Simulation summary

PBE0-D3(BJ)//ωB97X-D3(BJ) gives the gas-phase dissociative ionization e⁻ + AsH(OiPr)2 → As(OiPr)2⁺ + H + 2 e⁻ (remark: not checked against measurements) a thermochemical reaction threshold ΔE(0 K) of 9.40 eV. PBE0-D3(BJ)//ωB97X-D3(BJ) gives the gas-phase ion-pair formation e⁻ + WCl5(NEt2) → WCl4(NEt2)⁺ + Cl⁻ + e⁻ (remark: not checked against measurements) a thermochemical reaction threshold ΔE(0 K) of 6.22 eV. r2SCAN-D4//ωB97X-D3(BJ) gives the gas-phase dissociative electron attachment e⁻ + Fe(dmbd)(CO)3 → Fe(dmbd)(CO)2⁻ + CO (dmbd: 2,3-dimethylbutadiene) (remark: not checked against measurements; the double hybrid and the other functionals disagree) a thermochemical reaction threshold ΔE(0 K) of 0.36 eV. B2GP-PLYP-D3(BJ)//ωB97X-D3(BJ) predicts that the gas-phase dissociative ionization e⁻ + MoO2(NMe2)2 → MoO2(NMe2) + NMe2⁺ (rearranged) + 2 e⁻ (remark: not checked against measurements) has a thermochemical reaction threshold ΔE(0 K) of 9.28 eV. CCSD(T)//ωB97X-D3(BJ) gives dissociative attachment of a free electron to gas-phase Rh(allyl)(CO)₂, producing Rh(CO)₂ and allyl⁻ (remark: not checked against measurements) a thermochemical reaction threshold ΔE(0 K) of 3.01 eV. B2GP-PLYP-D3(BJ)//ωB97X-D3(BJ) gives the gas-phase dissociative ionization e⁻ + Pt(CO)2(PMe3) → Pt(CO)2 + PMe3⁺ + 2 e⁻ (remark: not checked against measurements) a thermochemical reaction threshold ΔE(0 K) of 9.24 eV. B2GP-PLYP-D3(BJ)//ωB97X-D3(BJ) predicts that the gas-phase dissociative electron attachment e⁻ + Mg(EtCp)(OH) → Mg(EtCp)⁻ + OH (remark: not checked against measurements) has a thermochemical reaction threshold ΔE(0 K) of 3.67 eV. r2SCAN-D4//ωB97X-D3(BJ) gives the gas-phase ion-pair formation e⁻ + YPhCl2 → YCl2⁺ + Ph⁻ + e⁻ (remark: not checked against measurements) a thermochemical reaction threshold ΔE(0 K) of 8.92 eV. B2GP-PLYP-D3(BJ)//ωB97X-D3(BJ) predicts that the gas-phase dissociative electron attachment e⁻ + Zr(OMe)4(PH3) → Zr(OMe)3(PH3) + OCH3⁻ (remark: not checked against measurements) has a thermochemical reaction threshold ΔE(0 K) of 3.35 eV. B2GP-PLYP-D3(BJ)//ωB97X-D3(BJ) predicts that the gas-phase dissociative electron attachment e⁻ + SbMe2Ph → SbMe2⁻ + Ph (remark: not checked against measurements) has a thermochemical reaction threshold ΔE(0 K) of 2.23 eV. PBE0-D3(BJ)//ωB97X-D3(BJ) gives the gas-phase dissociative ionization e⁻ + AlMe2(NC4H8) → AlMe(NC4H8)⁺ + CH3 + 2 e⁻ (ligand: pyrrolidino) (remark: not checked against measurements) a thermochemical reaction threshold ΔE(0 K) of 9.62 eV. CCSD(T)//ωB97X-D3(BJ) predicts that the gas-phase dissociative electron attachment e⁻ + Mo(NtBu)(NH2) → Mo(NtBu) + NH2⁻ (remark: not checked against measurements; a ground state's spin is unsure; spin-contaminated) has a thermochemical reaction threshold ΔE(0 K) of 3.21 eV. ωB97M-V//ωB97X-D3(BJ) gives the gas-phase dissociative ionization e⁻ + Zr(SiH3)(NMe2)3 → Zr(SiH3)(NMe2)2⁺ + NMe2 + 2 e⁻ (remark: not checked against measurements) a thermochemical reaction threshold ΔE(0 K) of 9.83 eV. CCSD(T)//ωB97X-D3(BJ) predicts that the gas-phase dissociative electron attachment e⁻ + Ni(MeCp)H → Ni(MeCp)⁻ + H (remark: not checked against measurements; a ground state's spin is unsure) has a thermochemical reaction threshold ΔE(0 K) of 2.09 eV. CCSD(T)//ωB97X-D3(BJ) predicts that the gas-phase dissociative ionization e⁻ + SbCl2(OtBu) → SbCl(OtBu) + Cl⁺ + 2 e⁻ (remark: not checked against measurements) has a thermochemical reaction threshold ΔE(0 K) of 16.41 eV. r2SCAN-D4//ωB97X-D3(BJ) predicts that the gas-phase ion-pair formation e⁻ + BCl2(hfac) → BCl2⁺ + hfac⁻ + e⁻ (hfac: hexafluoroacetylacetonato) (remark: not checked against measurements) has a thermochemical reaction threshold ΔE(0 K) of 8.72 eV.